Computed values

Crystal  Space group  Case  Theory  Interatomic distance d_P–Si from the defect P, averaged over 3 adjacent Si atoms [angstrom]  net spin magnetic moment [μ_B]
4H-SiC  P63mc  P on C's site next to vanadium (V, which isn't a vacancy) on Si's site, 4H polytype, charge +1, Cs but nearly C3v symmetry  r²SCAN  2.164  1